First-principles data

Compound  Case  Method  Mean bond length from Fe to the ligand's alcohol OH [Å]  Fe–O(H) bond length (avg.) [Å]  Average iron–water bond length [Å]  H-bond count with outer waters (solute as donor)  Number of H-bonds accepted from outer-shell waters
Fe(C2H8NO)2(OH)2(H2O)2³⁺ (aq)  octahedral, sextet, ligand bound by 2 alcohol OH, protonated at amine N ×2 and coordinated alcohol O ×2; ligand, in any protonation state: ethanolamine  B3LYP-D4/C-PCM with 12 explicit outer waters  2.117  1.921  2.136  11  3